Relaxed structures from a DFT study of interstitial H at the In core of the 90° Shockley partial in InP (F-43m)

They can include metastable forms and reference structures, such as a clean host or a free molecule. Learned potentials proposed many of the starting structures, and made any amorphous part.

The defect in the dipole's cell (HIn288P288, charge +1), relaxed in r2SCAN:
577
Lattice="20.4103 -20.5032 0.021 22.9027 20.5032 -0.0398 0 0 16.707" pbc="T T T"
P 11.417 -10.668 0.022
P 21.138 -7.264 0.001
P 28.302 -7.264 0
In 8.948 -6.374 0.015
In 23.547 -6.4 -0.001
In 30.701 -6.431 0.022
P 30.781 -3.865 0.009
P 37.691 -3.931 -0.001
P 8.847 -3.816 0.014
P 23.697 -3.839 -0.006
In 3.959 -2.98 0.006
In 18.939 -2.99 -0.005
P 19.377 -0.454 -0.009
In 1.103 0.426 0.003
In 8.147 0.405 0.025
P 36.877 2.935 -0.007
P 22.077 2.991 -0.012
In 17.404 3.915 -0.007
In 24.495 3.868 -0.013
P 17.441 6.45 0.002
P 24.601 6.422 -0.006
P 31.884 6.361 0.039
In 19.838 7.286 -0.005
In 27.022 7.267 0
In 34.307 7.251 -0.006
P 12.646 9.79 -0.014
P 19.84 9.834 0.003
P 27.053 9.828 -0.006
In 15.04 10.627 0.031
In 22.237 10.694 -0.01
In 29.472 10.683 0.008
P 29.438 13.246 -0.015
P 22.181 13.251 -0.015
In 17.39 14.025 -0.004
In 24.586 14.104 -0.022
In 19.637 17.492 -0.032
P 3.53 -0.442 0.07
In 14.956 0.661 0.118
In 31.869 3.782 0.113
P 15.004 13.174 0.088
In 33.184 -3.088 0.288
H 13.221 0.383 0.59
P 33.933 -0.617 0.902
P 36.005 -0.63 1.743
In 11.682 0.609 1.699
P 12.745 -3.724 1.934
In 12.669 -6.312 2.031
P 30.054 -0.499 2.006
In 25.397 0.447 1.99
In 40.845 0.448 2.039
P 11.409 3.1 2.018
In 6.746 3.9 2.035
In 9.054 7.288 2.031
In 23.222 17.51 2.049
P 22.838 20.056 2.047
P 17.622 -17.507 2.089
In 20.032 -16.648 2.094
P 19.911 -14.095 2.092
P 27.077 -14.059 2.067
In 15.03 -13.267 2.098
In 22.316 -13.241 2.091
P 15.036 -10.687 2.094
P 22.285 -10.685 2.087
P 29.445 -10.676 2.077
In 31.856 -9.898 2.087
In 10.214 -9.767 2.116
In 17.464 -9.828 2.095
In 24.683 -9.822 2.088
P 31.843 -7.361 2.092
P 17.519 -7.26 2.099
P 24.72 -7.267 2.085
P 10.228 -7.179 2.103
In 19.947 -6.409 2.091
In 27.119 -6.422 2.084
P 27.227 -3.864 2.075
P 5.218 -3.817 2.106
P 20.103 -3.847 2.095
In 36.514 -3.143 2.102
In 15.272 -2.96 2.054
In 22.529 -2.97 2.079
In 29.623 -3.039 2.093
In 7.638 -2.917 2.138
P 15.93 -0.462 2.149
P 22.956 -0.429 2.058
In 4.774 0.431 2.136
In 18.319 0.43 2.117
P 4.387 2.976 2.071
P 18.511 2.986 2.084
P 25.712 2.994 2.062
In 35.545 3.721 2.08
In 28.167 3.826 2.072
In 13.798 3.942 2.077
In 20.91 3.859 2.082
P 35.508 6.318 2.069
P 21.006 6.413 2.086
P 28.244 6.393 2.082
P 13.835 6.471 2.08
In 30.678 7.239 2.132
In 16.243 7.264 2.095
In 23.408 7.283 2.084
P 16.242 9.807 2.115
P 23.436 9.841 2.082
P 30.705 9.821 2.096
In 18.634 10.662 2.093
In 25.847 10.698 2.081
P 18.583 13.213 2.094
P 25.81 13.26 2.071
In 20.969 14.085 2.076
In 28.225 14.125 2.076
P 20.835 16.64 2.057
In 34.224 -6.54 2.222
P 7.235 -0.376 2.257
P 33.035 2.884 2.251
P 34.165 -4.002 2.409
In 32.355 0.416 2.652
P 12.336 -0.449 3.917
In 28.834 0.429 4.038
In 37.084 0.427 3.992
In 11.621 -2.93 4.098
P 26.45 -0.44 4.129
P 39.562 -0.439 4.057
P 14.933 2.988 4.137
P 36.848 2.97 4.149
P 7.869 3.105 4.146
In 39.287 3.838 4.13
In 10.245 3.964 4.147
P 10.252 6.496 4.122
P 24.435 16.647 4.142
In 19.637 17.525 4.133
P 21.225 -17.52 4.181
In 23.623 -16.66 4.184
P 16.275 -14.105 4.18
P 23.503 -14.107 4.179
In 18.696 -13.249 4.179
In 25.896 -13.249 4.174
P 11.421 -10.68 4.195
P 18.677 -10.688 4.177
P 25.852 -10.699 4.174
In 28.247 -9.87 4.17
In 13.834 -9.771 4.173
In 21.09 -9.834 4.176
P 21.141 -7.274 4.174
P 28.247 -7.329 4.174
P 13.86 -7.184 4.153
In 30.659 -6.593 4.187
In 16.312 -6.37 4.181
In 23.546 -6.405 4.171
In 9.024 -6.248 4.195
P 30.641 -4.069 4.166
P 37.702 -3.905 4.204
P 16.433 -3.801 4.188
P 23.689 -3.849 4.166
P 9.052 -3.638 4.2
In 3.934 -2.991 4.185
In 18.906 -2.974 4.177
In 26.094 -2.986 4.161
P 3.534 -0.449 4.178
P 19.374 -0.441 4.241
In 1.129 0.433 4.152
In 14.726 0.434 4.2
In 21.806 0.438 4.176
P 29.359 2.948 4.183
P 22.09 2.989 4.165
In 17.33 3.843 4.17
In 24.51 3.859 4.154
P 17.409 6.396 4.181
P 24.617 6.421 4.165
P 31.88 6.352 4.244
In 34.31 7.236 4.164
In 12.652 7.293 4.171
In 19.807 7.254 4.173
In 27.037 7.281 4.166
P 12.64 9.829 4.173
P 19.828 9.808 4.177
P 27.079 9.85 4.165
In 15.05 10.616 4.212
In 22.224 10.679 4.171
In 29.501 10.73 4.175
P 22.173 13.235 4.163
P 29.505 13.312 4.159
In 17.393 14.043 4.188
In 24.575 14.093 4.157
In 31.852 3.773 4.333
P 15.025 13.153 4.264
In 8.348 0.589 4.393
In 32.927 -3.126 4.489
P 32.255 -0.636 5.128
In 10.827 0.593 5.687
P 30.177 -0.632 5.949
P 36.122 -0.503 6.137
In 40.816 0.432 6.147
In 29.584 -3.126 6.239
In 25.367 0.462 6.245
P 11.432 3.04 6.183
In 13.817 3.871 6.241
In 28.133 3.857 6.244
P 13.834 6.421 6.241
In 9.059 7.284 6.227
P 25.801 13.242 6.243
In 20.971 14.094 6.248
In 28.214 14.103 6.242
P 20.832 16.652 6.225
In 23.22 17.522 6.227
P 22.847 20.072 6.195
P 17.598 -17.518 6.262
In 20.016 -16.662 6.267
P 19.9 -14.105 6.27
P 27.079 -14.065 6.275
In 22.308 -13.252 6.269
In 15.071 -13.223 6.269
P 15.052 -10.656 6.257
P 22.276 -10.694 6.267
P 29.447 -10.675 6.262
In 31.851 -9.876 6.288
In 10.217 -9.77 6.282
In 17.479 -9.816 6.263
In 24.674 -9.831 6.26
P 17.53 -7.255 6.255
P 24.707 -7.277 6.262
P 31.843 -7.337 6.299
P 10.23 -7.182 6.28
In 27.108 -6.45 6.265
In 19.955 -6.408 6.26
In 12.669 -6.308 6.267
P 20.109 -3.852 6.254
P 27.191 -3.897 6.261
P 5.198 -3.847 6.264
P 12.74 -3.72 6.276
In 36.506 -3.05 6.276
In 22.533 -2.978 6.256
In 7.606 -2.925 6.271
In 15.247 -2.917 6.298
P 6.988 -0.435 6.321
P 22.961 -0.44 6.261
In 4.617 0.425 6.3
In 18.125 0.433 6.308
P 4.377 2.982 6.259
P 18.49 2.977 6.258
P 25.693 3.005 6.253
In 20.897 3.843 6.25
In 35.638 3.844 6.279
In 6.746 3.89 6.263
P 21.001 6.402 6.258
P 28.234 6.416 6.263
P 35.556 6.404 6.255
In 16.231 7.25 6.273
In 23.406 7.269 6.252
In 30.665 7.266 6.307
P 16.241 9.797 6.297
P 23.433 9.828 6.256
P 30.701 9.84 6.271
In 18.634 10.65 6.266
In 25.845 10.682 6.253
P 18.592 13.2 6.266
In 34.235 -6.53 6.368
P 15.659 -0.378 6.41
P 33.219 2.94 6.432
P 34.189 -3.987 6.486
In 33.844 0.464 6.823
P 10.565 -0.44 8.046
In 29.136 0.436 8.19
In 37.359 0.403 8.17
In 25.89 -13.201 8.348
P 25.871 -10.653 8.35
In 28.273 -9.817 8.347
P 13.894 -7.23 8.33
In 16.335 -6.399 8.348
P 16.485 -3.843 8.341
P 23.697 -3.84 8.347
In 18.932 -2.989 8.347
In 26.104 -2.96 8.342
In 11.265 -2.91 8.266
P 19.371 -0.455 8.338
P 39.744 -0.455 8.28
P 26.65 -0.433 8.257
In 21.775 0.442 8.326
P 36.876 2.936 8.346
P 7.93 2.982 8.325
P 22.077 2.99 8.342
P 29.394 2.977 8.311
P 15.006 3.104 8.338
In 10.286 3.899 8.283
In 17.381 3.905 8.349
In 24.494 3.868 8.34
In 39.29 3.853 8.324
P 10.252 6.444 8.303
P 24.601 6.422 8.347
In 12.652 7.255 8.328
In 19.835 7.285 8.349
In 34.307 7.251 8.347
P 12.646 9.794 8.339
P 27.053 9.828 8.348
In 22.238 10.695 8.344
P 29.439 13.246 8.339
P 22.182 13.251 8.338
In 17.39 14.026 8.349
In 24.586 14.105 8.332
P 24.453 16.66 8.315
In 19.637 17.493 8.322
P 21.214 -17.522 8.358
In 23.61 -16.658 8.363
P 16.278 -14.091 8.362
P 23.508 -14.099 8.357
In 18.699 -13.239 8.36
P 11.417 -10.668 8.376
P 18.674 -10.678 8.356
In 13.842 -9.802 8.353
In 21.089 -9.826 8.355
P 21.138 -7.265 8.354
P 28.302 -7.264 8.355
In 8.948 -6.371 8.37
In 23.547 -6.401 8.352
In 30.701 -6.432 8.376
P 30.781 -3.865 8.362
P 37.691 -3.93 8.352
P 8.849 -3.814 8.37
In 3.96 -2.98 8.361
P 3.531 -0.442 8.422
In 1.105 0.427 8.357
In 8.175 0.408 8.397
P 17.443 6.445 8.358
P 31.884 6.361 8.393
In 27.022 7.267 8.353
P 19.842 9.834 8.357
In 15.041 10.629 8.385
In 29.472 10.684 8.361
P 15.005 13.175 8.441
In 14.543 0.593 8.545
In 31.869 3.782 8.467
In 33.184 -3.088 8.642
P 33.932 -0.617 9.255
In 12.054 0.597 9.823
P 36.005 -0.629 10.096
P 12.753 -3.717 10.284
In 25.401 0.447 10.339
P 17.621 -17.507 10.443
In 20.032 -16.648 10.448
P 19.91 -14.094 10.446
P 27.08 -14.061 10.421
In 22.316 -13.241 10.444
P 15.035 -10.686 10.448
P 22.284 -10.685 10.441
P 29.446 -10.678 10.43
In 31.856 -9.897 10.441
In 17.463 -9.828 10.446
In 24.683 -9.821 10.441
P 31.843 -7.36 10.446
P 17.519 -7.261 10.448
P 24.72 -7.266 10.439
In 19.946 -6.41 10.443
In 27.119 -6.421 10.438
In 12.671 -6.299 10.385
P 27.227 -3.863 10.429
P 20.103 -3.849 10.444
In 22.528 -2.97 10.43
In 29.623 -3.039 10.447
In 15.279 -2.932 10.406
P 30.053 -0.498 10.359
P 22.962 -0.43 10.401
In 18.288 0.428 10.45
In 40.845 0.448 10.393
P 4.388 2.977 10.425
P 11.426 3.041 10.369
P 18.513 2.983 10.434
P 25.713 2.994 10.415
In 35.544 3.721 10.433
In 28.168 3.827 10.425
In 6.749 3.896 10.386
In 13.785 3.95 10.394
In 20.906 3.857 10.435
P 35.507 6.318 10.422
P 21.007 6.412 10.438
P 28.245 6.394 10.435
P 13.841 6.48 10.434
In 9.06 7.285 10.383
In 16.246 7.268 10.445
In 23.408 7.283 10.437
P 23.437 9.841 10.435
P 30.706 9.822 10.45
In 18.636 10.664 10.446
In 25.848 10.699 10.435
P 18.584 13.215 10.447
P 25.811 13.26 10.425
In 20.97 14.086 10.429
In 28.226 14.126 10.43
P 20.836 16.641 10.411
In 23.222 17.51 10.402
P 22.838 20.056 10.4
In 15.029 -13.267 10.452
In 10.215 -9.764 10.469
P 10.231 -7.177 10.456
P 5.22 -3.817 10.46
In 36.513 -3.142 10.456
In 7.641 -2.918 10.496
P 15.915 -0.446 10.454
In 4.777 0.431 10.488
In 30.678 7.24 10.486
P 16.245 9.81 10.468
In 34.224 -6.539 10.576
P 7.232 -0.379 10.613
P 33.034 2.884 10.604
P 34.165 -4.002 10.763
In 32.355 0.416 11.005
P 12.32 -0.413 12.223
In 37.083 0.427 12.345
In 11.64 -2.883 12.441
P 39.562 -0.438 12.41
In 28.834 0.429 12.391
P 21.224 -17.519 12.534
In 23.622 -16.66 12.536
P 16.275 -14.105 12.534
P 23.503 -14.106 12.532
In 18.695 -13.248 12.532
In 25.896 -13.249 12.524
P 11.421 -10.68 12.548
P 18.676 -10.688 12.53
P 25.852 -10.699 12.527
In 28.247 -9.87 12.521
In 13.833 -9.769 12.526
In 21.09 -9.833 12.529
P 21.14 -7.273 12.527
P 28.247 -7.329 12.527
P 13.86 -7.182 12.506
In 30.659 -6.593 12.541
In 16.313 -6.376 12.531
In 23.545 -6.404 12.524
In 9.029 -6.24 12.546
P 30.641 -4.069 12.52
P 16.436 -3.81 12.532
P 23.688 -3.847 12.519
In 3.934 -2.992 12.537
In 18.907 -2.977 12.526
In 26.093 -2.985 12.514
P 3.532 -0.449 12.529
P 26.449 -0.439 12.482
In 1.128 0.433 12.505
In 14.717 0.413 12.512
In 21.823 0.439 12.519
P 29.359 2.948 12.537
P 14.931 2.977 12.464
P 22.094 2.99 12.517
P 36.848 2.97 12.503
P 7.873 3.103 12.497
In 17.322 3.838 12.51
In 39.287 3.839 12.484
In 10.258 3.947 12.459
In 24.512 3.861 12.507
P 17.411 6.393 12.531
P 24.619 6.422 12.518
P 10.254 6.485 12.473
In 34.31 7.236 12.517
In 12.65 7.295 12.518
In 19.807 7.254 12.524
In 27.038 7.283 12.519
P 12.64 9.831 12.528
P 19.828 9.807 12.53
P 27.081 9.851 12.518
In 22.224 10.679 12.524
In 29.502 10.733 12.528
P 22.173 13.235 12.517
P 29.508 13.315 12.512
In 17.393 14.044 12.541
In 24.575 14.093 12.51
P 24.434 16.647 12.495
In 19.636 17.526 12.487
P 37.702 -3.904 12.558
P 9.066 -3.632 12.552
P 19.4 -0.447 12.556
P 31.88 6.352 12.597
In 15.049 10.616 12.564
P 15.025 13.154 12.618
In 8.346 0.586 12.743
In 31.852 3.773 12.687
In 32.927 -3.125 12.842
P 32.255 -0.636 13.482
In 10.837 0.607 14.01
P 30.176 -0.632 14.302
P 36.122 -0.503 14.491
In 40.816 0.432 14.501
P 11.426 3.048 14.53
In 13.807 3.873 14.541
P 22.846 20.072 14.548
P 17.598 -17.518 14.616
In 20.016 -16.662 14.621
P 19.9 -14.104 14.623
P 27.078 -14.065 14.627
In 22.308 -13.252 14.622
In 15.071 -13.223 14.622
P 15.052 -10.655 14.61
P 22.276 -10.693 14.62
P 29.447 -10.677 14.613
In 31.851 -9.876 14.642
In 10.217 -9.77 14.635
In 17.479 -9.817 14.617
In 24.674 -9.83 14.613
P 17.53 -7.256 14.608
P 24.706 -7.276 14.616
P 10.23 -7.181 14.631
In 19.955 -6.408 14.614
In 27.107 -6.45 14.618
In 12.668 -6.304 14.618
P 20.109 -3.85 14.607
P 27.19 -3.896 14.614
P 5.196 -3.849 14.616
P 12.736 -3.713 14.626
In 29.583 -3.126 14.593
In 36.505 -3.05 14.629
In 15.251 -2.955 14.647
In 22.534 -2.977 14.61
In 7.606 -2.933 14.614
P 22.962 -0.438 14.615
In 18.202 0.43 14.623
In 25.368 0.462 14.6
P 4.376 2.982 14.611
P 18.492 2.98 14.604
P 25.694 3.006 14.607
In 20.902 3.846 14.601
In 35.638 3.844 14.632
In 6.745 3.891 14.607
In 28.133 3.857 14.598
P 13.835 6.421 14.591
P 21.002 6.404 14.611
P 28.234 6.417 14.616
P 35.556 6.404 14.608
In 9.058 7.283 14.57
In 16.232 7.251 14.618
In 23.408 7.27 14.605
P 16.241 9.797 14.65
P 23.434 9.828 14.609
P 30.701 9.841 14.624
In 18.635 10.649 14.618
In 25.845 10.682 14.606
P 18.592 13.199 14.619
P 25.801 13.242 14.597
In 20.971 14.094 14.601
In 28.214 14.101 14.593
P 20.831 16.652 14.579
In 23.219 17.522 14.58
P 31.843 -7.337 14.653
In 34.235 -6.53 14.721
P 6.978 -0.445 14.663
P 15.747 -0.419 14.682
In 4.609 0.425 14.652
In 30.665 7.267 14.661
P 34.189 -3.987 14.839
P 33.219 2.94 14.786
In 33.844 0.464 15.177
P 10.556 -0.437 16.405
In 29.135 0.436 16.545
In 37.359 0.403 16.523
In 11.263 -2.918 16.623
P 39.744 -0.455 16.634
P 26.648 -0.433 16.614
In 10.265 3.913 16.607
P 21.215 -17.522 16.711
In 23.61 -16.658 16.716
P 16.279 -14.091 16.715
P 23.507 -14.099 16.71
In 18.699 -13.239 16.714
In 25.889 -13.201 16.7
P 18.674 -10.677 16.711
P 25.871 -10.653 16.703
In 13.842 -9.803 16.706
In 21.089 -9.825 16.709
In 28.273 -9.818 16.699
P 13.893 -7.23 16.681
In 16.336 -6.407 16.704
P 16.49 -3.847 16.699
In 26.104 -2.96 16.696
In 21.784 0.443 16.684
P 7.92 2.98 16.677
P 29.394 2.977 16.665
P 14.994 3.161 16.683
In 39.29 3.853 16.678
P 10.247 6.452 16.655
In 12.65 7.251 16.677
P 24.452 16.66 16.668
